{"compound": "V₁₂O₁₃", "space_group": "R-3", "method": "r2SCAN", "magnetic moment per atom [μ_B/atom]": 0.00}